formula, symmetry, system, functional, remark, valence band maximum below the vacuum level [eV]
germanium ditelluride, -, "(001) slab, approx. thickness 12 Å, S instead of the outermost Te", PBEsol, -, 5.15
PtOF2, Pca21, "sheet, 1 layer", LDA, -, 9.20
InSbSSe2, -, "neutral Se on the In site (SeIn) in a sheet, supercell of 35 atoms", HSE12, doubtful, 5.48
hexagonal LiBaP, #194, "(11-20) facet, 4.5 Å thick layer", WC, -, 1.93
rhombohedral MgAgCl3, #148, "(11-20) facet, 13.0 Å thick layer", HSEsol, -, 7.98
CdInSbSe, -, "(11-20) film, about 9 Å thick (on the ordered crystal's own axes), with Bi for the outermost Sb", PBEsol+D3, -, 4.83
beta-potassium borohydride, -, "(0 0 1) facet, 13.0 Å thick layer", r2SCAN, -, 6.96
rhombohedral Ga3Al2N3P2, #160, "(11-20) facet, 6.8 Å thick layer", EV93, -, 4.83
rhombohedral SrTl2O2, #166, "nanosheet, 2-layer", rVV10, -, 5.08
Ag2CdSiTe4, I-42m, "(100) surface, 15.7 Å film", PBEsol, -, 5.44
monoclinic Sn4PtS5Se5, #8, "nanosheet, 1-layer slab", optB88-vdW, doubtful, 6.12
monoclinic Ba2SiO2S2, #11, "(0 1 0) facet, 9.1 Å thick layer", PBEsol, -, 5.60
trigonal barium metatantalate, #162, "(11-20) facet, 8.0 Å thick layer", HSE06, -, 8.52
orthorhombic HgZnSSe, #17, "(1 1 0) facet, 4.1 Å thick layer", HISS, -, 6.61
tetragonal thorium tetrachloride, #88, "(1 0 0) facet, 9.7 Å thick layer", PBEsol, -, 8.19
rhombohedral rubidium hydrosulfide, #160, "(11-20) facet, 12.9 Å thick layer", r2SCAN+D3(BJ), -, 4.82
BaZnTiSe4, P4/nbm, "(100) surface, 12.2 Å film", PBEsol, -, 5.81
NbW2AlN4, P3m1, "(11-20) surface, 4.5 Å film", r2SCAN, -, 3.41
orthorhombic CaAg2GeF8, #65, "(0 1 0) facet, 7.6 Å thick layer", HSE06, -, 7.75
orthorhombic Ca3FeN3, #63, "(1 1 0) facet, 12.8 Å thick layer", r2SCAN, -, 2.76
orthorhombic iridium tetrafluoride, #43, "(1 0 0) facet, 14.0 Å thick layer", r2SCAN, -, 7.39
trigonal Cs2LiIrBr6, #164, "(11-20) facet, 14.9 Å thick layer", TASK, -, 5.38
Hf2ZrTiS8, Pm, "sheet, 1 layer", rev-vdW-DF2, -, 6.37
tetragonal Ca4BiTe2I, #139, "(1 0 0) facet, 6.3 Å thick layer", HSE06, -, 4.69